Co2Au5Si in Pbam, #55 by LDA => magnetization M 0.20 μB per atom
RuCo2Pt5Ni2 in P2/m by PBEsol+SOC => magnetization M 0.63 μB per atom
Ta4FeIr3 in I4/mmm, on the lattice of Hf4FeIr3 by r2SCAN => magnetization M 0.27 μB per atom
CoN in Fm-3m, #225 by WC => magnetization M 0.09 μB per atom